DFT results

- CdCu3S4 (P3m1): PET-OMat-S (machine-learned potential) bulk modulus 72 GPa
- AgScF4 (R-3m): SevenNet-l3i5 (machine-learned potential) bulk modulus 72 GPa
- ordered Ga$_{0.5}$Al$_{0.5}$P (P3m1): GFN1-xTB (tight binding) bulk modulus 68 GPa
- fluorite TiO$_{2}$: r2SCAN bulk modulus 275 GPa; vs observed: TiO2 (rutile, P42/mnm): bulk modulus = 210 GPa